Compound & System & Theory & Remark & Result \\
\hline
clean tungsten (110) surface & reaction Hf(NEtMe)4 → Hf(NEtMe)3* + NEtMe* (Hf(NEtMe)4 = tetrakis(ethylmethylamido)hafnium) at a full inhibitor layer of butanethiol (bound by BuSH → C4H9S* + ½ H2; 6.1 per nm²), at a gas pressure of 10 Pa, in a 1.48 nm² simulation cell & transition-state theory on optB88-vdW//r²SCAN+rVV10 & not checked against measurements; a surface atom is drawn up, over an unknown barrier; from a constrained structure, not a true saddle; the final products' energy is unknown; with estimated vibrations & log10 of the net rate per site in s⁻¹, ignoring competing reactions (150 °C) -122.5; log10 of the net rate per site in s⁻¹, ignoring competing reactions (250 °C) -100.5; log10 of the net rate per site in s⁻¹, ignoring competing reactions (350 °C) -85.5 \\
clean TiN(100) & reaction Mo(cht)(CO)3 → Mo(cht)(CO)2* + CO* (Mo(cht)(CO)3 = tricarbonyl(cycloheptatriene)molybdenum) at a full inhibitor layer of trimethoxy(propyl)silane (bound by Si(nPr)(OMe)3 → SiC5H13O2* + CH3O*; 1.7 per nm²), lateral cell area: 1.78 nm² & r²SCAN+rVV10 & - & reacting Mo-C distance at the transition state 2.87 Å; reacting C-Ti distance at the transition state 2.22 Å \\
methylated amorphous SiO2 (a model of SiOCH), with 2.8 Si-CH3 and 1.4 OH per nm², carrying the product of O-H* + Ru(dmpd)2 → O-Ru(dmpd)* + Hdmpd & H2 adsorbed, at a gas pressure of 10 Pa, in a 1.45 nm² simulation cell & transition-state theory on ωB97M-V//r²SCAN+rVV10 & not checked against measurements; one patch of a glass that a learned potential made; the precursor's own reaction is doubtful; the slab may have a lower form & log10 of the equilibrium fractional coverage by the intact molecule, ignoring reactions (250 °C) -5.5 \\
amorphous HfO$_{2}$ surface bearing 6.7 OH groups per nm² & tetrakis(dimethylamido)hafnium adsorbed on a full inhibitor layer of isopropanol (bound by iPrOH + OH* → C3H7O* + H2O; 5.0 per nm²), at a gas pressure of 10 Pa, in a 1.19 nm² simulation cell & transition-state theory on ωB97M-V//r²SCAN+rVV10 & not checked against measurements; one patch of a glass that a learned potential made; with estimated vibrations & log10 of the equilibrium fractional coverage by the intact molecule, ignoring reactions (250 °C) -7.9 \\
clean ruthenium (0001) surface & reaction Rh(acac)3 → C15H20O6Rh* + H* (by C-H scission; Rh(acac)3 = tris(acetylacetonato)rhodium) at a full inhibitor layer of (dimethylamino)trimethylsilane (bound by SiMe3(NMe2) → SiC5H14N* + ½ H2; 1.9 per nm²), less one molecule per cell,, lateral cell area: 1.57 nm² & rev-vdW-DF2//r²SCAN+rVV10 & not checked against measurements; a higher saddle may lie on the way; an unconfirmed saddle & transition-state energy (relative to the separated reactants) -1.18 eV; activation barrier (from the adsorbed state) 0.23 eV; shift of the transition-state energy by the inhibitor (inhibited less uninhibited surface, each at its best site) 1.46 eV \\
clean copper (111) surface & bis(1-dimethylamino-2-propoxo)copper adsorbed, lateral cell area: 1.48 nm² & r²SCAN+rVV10 & a lower, reacted state exists & shortest distance from the molecule's O to the surface's Cu 2.02 Å; shortest distance from the molecule's Cu to the surface's Cu 2.55 Å; elongation of the molecule's most stretched Cu-N bond on adsorption 16 %; net Bader charge of the adsorbed molecule -0.39 e \\